Compound & Case & Theory & Remark & log10(k$_f$/s⁻¹) at 200 °C & log10(k$_f$/s⁻¹) at 300 °C & log10(k$_f$/s⁻¹) at 400 °C & log10 of the reverse rate constant in s⁻¹ at 300 °C, per site at unit coverages \\
\hline
reaction Ru(C6H6)(chd)* → Ru(cyclo[CCHCHCHCHCH])(chd)* + H* on Ru(0001) precovered with 3.8 CO per nm² & 1.59 nm² cell, chd: 1,3-cyclohexadiene & harmonic transition-state theory on rev-vdW-DF2 & this method missed its lab check on clean surfaces' barriers & 4.8 & 6.3 & 7.4 & -14.9 \\
CH$_3$NH(ads) → CH$_3$(ads) + NH(ads) on Mo(111) & - & harmonic transition-state theory on RPBE//rev-vdW-DF2 & - & -3.2 & -0.3 & 1.7 & -3.9 \\